[DFT-PBE] delta-MoN (space group P63mc, No. 186): DOS near EF (about ±0.4 eV) = 0.395 states/eV per atom
[DFT-PBE] ordered Sn0.5Ge0.5 (space group P-3m1, No. 164): DOS near EF (about ±0.2 eV) = 0.231 states/eV per atom
[MACE-MPA-0+D3(BJ) (machine-learned potential)] MgCdZnO3 (space group P3m1, No. 156), neutral Zn on the Mg site (Zn_Mg) (site 1 of 2), 36-atom supercell, referenced to the pure elements: E_f = 2.4 eV
[DFT-PBE] Na2TaNbO6 (space group R-3, No. 148), (11-20) face, 8.3 Å thick film: calculated smallest direct gap = 2.510 eV
[DFT-PBEsol] beta-Sn3N4: bulk modulus = 114 GPa; vs measured: Sn3N4 (γ, spinel, Fd-3m): bulk modulus 149 GPa (equation of state)
[DFT-PBEsol] L11 PtPd: lattice constant a = 2.746 Å, unit-cell edge length c = 13.54 Å
[DFT (LDA)] TiV2H4 (space group I41/a, No. 88) (remark: doubtful: it includes the strain energy of another functional's geometry): heat of formation = -0.4 eV/atom
[DFT-PBEsol] BeFeNiSi (space group F-43m, No. 216), (110) face, 9.5 Å thick film (remark: doubtful): DOS near EF (about ±0.2 eV) = 0.596 states/eV per atom
[LAK] beta-Si3N4 (space group P63/m), neutral O interstitial, 28-atom cell, Si-rich (remark: doubtful: it includes the strain energy of another functional's geometry): E_f = 1.7 eV
[revTPSS] Al3As2Sb (space group Imm2, No. 44), (010) face, 18.6 Å thick film: valence band maximum below the vacuum level = 4.9 eV
[MACE-MPA-0+D3(BJ) (machine-learned potential)] ordered Cd0.5Zn0.5Cl2 (space group C2/m, No. 12): Voigt–Reuss–Hill shear modulus = 9.45 GPa, polycrystalline Young's modulus (Hill) = 24.75 GPa, νH = 0.310
[PET-OMat-S (machine-learned potential)] RuZnB4 (space group Pmm2, No. 25): Voigt–Reuss–Hill shear modulus = 77.98 GPa, polycrystalline Young's modulus (Hill) = 207.4 GPa
[PBE+D3(BJ)] ordered HfS1.5Se0.5 (space group P3m1, No. 156), neutral Se vacancy (V_Se), supercell size: 24 atoms (remark: doubtful: the moment doesn't fit the electron count, so bands are partly filled on this k-mesh): M_tot per cell = 1.134 μB, highest spin magnetic moment among all atomic sites = 0.125 μB
[DFT-PBEsol] MgCd5Se3Te3 (space group P3m1, No. 156), P substitutional on Te (P_Te) (next to 3 Cd and 1 Mg), 1 out of 9: substitutional energy = 1.4 eV
[DFT-PBEsol] C40 TaSi2 (space group P6422, No. 181), (0001) face, 6.6 Å thick film: electron work function = 4.3 eV; vs measured: TaSi2 (P6222): work function 4.71 eV (298 K)
[DFT-PBEsol] Ge3Si3N8 (space group P-6), neutral N vacancy (next to 3 Ge), 28-atom cell: highest spin magnetic moment among all atomic sites = 0.127 μB
[DFT (LDA)] Mg2Ga3AlO8 (space group Imm2), Si substituting for Ga (6-fold site), 1 in 6: substitutional energy = 0.0 eV
[PW91] TaWN2 (space group Pmm2, No. 25), F substitutional on N (F_N) (next to 4 Ta and 2 W), 6.25% F doping: DOS near EF (about ±0.4 eV) = 0.395 states/eV per atom
[LAK] α-quartz SiO2 (space group P3121, No. 152), (0001) face, 12.7 Å thick film: electron affinity (EA) = 4.5 eV; vs measured: SiO2 (phase not stated): electron affinity 0.9 eV
[DFT-PBEsol] RhSi (space group P21/c, No. 14), (001) face, 7.7 Å thick film (remark: doubtful: it includes the strain energy of another functional's geometry): E_surf = 1.7 J m-2
[DFT-PBE] InTaS2Se2 (space group P21/c), (001) surface, 12.7 Å film: calculated bandgap = 0.3 eV
[DFT-PBE] ordered Sn0.125Si0.875C (space group R3m, No. 160), Ga substitutional on Si (Ga_Si) (site 5 of 7), 4.76% Ga doping: lattice constant a = 3.162 Å, unit-cell edge length c = 62.48 Å, average of the 4 shortest interatomic distances from the doping site = 2.020 Å, relative variation of the volume per atom = 0.759 %
[DFT (LDA)] MgCdZn2Se2S2 (space group Cm, No. 8): cell volume per atom = 23 Å³/atom
[DFT-PBEsol] Co2NiSi6 (space group Immm, No. 71), (100) face, 7.5 Å thick film: DOS near EF (about ±0.2 eV) = 0.515 states/eV per atom
[DFT (LDA)] WSSe (space group P-3m1, No. 164), nanosheet, 2-layer-thick film: cleavage energy = 0.2 J m-2
[DFT (r2SCAN)] PbCl2-type ThS2 (space group Pnma), I substituting for S (12-fold site), 1 in 16: calculated largest energy gap near the Fermi level = 1.499 eV, calculated HOMO-LUMO gap = 0.000 eV
[DFT-PBEsol] L10 MnGa (space group P4/mmm, No. 123): lattice constant a = 2.687 Å, unit-cell edge length c = 3.579 Å, density ρ = 8.011 g/cm^3, average nearest-neighbour interatomic distance = 2.610 Å, shortest interatomic contact = 2.610 Å
[DFT-PBEsol] MnFeCo3Ni3 (space group P-4m2, No. 115), Cu substitutional on Co (Cu_Co) (next to 4 Co, 4 Fe and 4 Ni), 8.33% Cu doping: lattice constant a = 3.521 Å, unit-cell edge length c = 6.875 Å, average of the 12 shortest interatomic distances from the doping site = 2.474 Å, relative variation of the volume per atom = 0.483 %
[DFT (r2SCAN)] dhcp Pd, neutral interstitial H (H_i), 36-atom supercell, referenced to the pure elements: E_f = -0.1 eV
[PBE+D3(BJ)] VSSe (space group P63mc, No. 186): heat of formation = -0.8 eV/atom
[SevenNet-0+D3(BJ) (machine-learned potential)] ZrSn3S8 (space group R-3m, No. 166): bulk modulus = 38 GPa
[PW91] Hf2ZrNbO8 (space group Amm2), neutral Nb interstitial, 24-atom cell, from the pure elements (remark: doubtful: it includes the strain energy of another functional's geometry): E_f = 4.7 eV